{"formula": "monoclinic (P21/c) HfO2 with Al on 6.25% of the cation sites and compensating vacancies on 1.56% of the O sites", "case": "clamped to the polar phase's (001) plane at -2% biaxial strain, in its own lowest orientation, one quasi-random Hf30Al2O63 cell", "xc": "r2SCAN+rVV10", "volume per cation site [Å3]": 33.03, "half the trace of the in-plane stress tensor (tensile positive) [GPa]": -8.5}
{"formula": "B1-phase Al0.83Sc0.17N with In occupying 4.17% of cation sites", "case": "zero pressure, one Al38Sc8In2N48 SQS", "xc": "r2SCAN+rVV10", "volume per cation site [Å3]": 17.98}
{"formula": "Y-doped wurtzite AlN with Y on 50% of cation sites", "case": "zero pressure, one Al24Y24N48 SQS", "xc": "r2SCAN+rVV10", "volume per cation site [Å3]": 27.46, "lattice constant ratio (c/a)": 1.465, "ū (cell-averaged internal parameter)": 0.4088}
{"formula": "tetragonal P42/nmc phase of Hf0.5Zr0.5O2 with Y (12.5% of cation sites) and Ge (6.25% of cation sites), charge-balanced by vacancies on 3.12% of the O sublattice", "case": "zero pressure, one Hf13Zr13Y4Ge2O62 SQS", "xc": "r2SCAN+rVV10", "volume per cation site [Å3]": 33.49}